DFT results

According to r2SCAN+D3(BJ), a neutral native calcium interstitial in rhombohedral Sr4CaAl9 [R-3m] (calculated in a cell of 28 atoms) has a density of states N(E) averaged over approximately E_F ± 0.4 eV of 0.406 states/eV per atom.